* ZnCd<sub>2</sub>MgS<sub>4</sub> (space group Pm): DFT-PBEsol calculated widest DOS gap near the Fermi level E<sub>F</sub> 1.646 eV, calculated gap between the highest occupied and lowest unoccupied levels 1.646 eV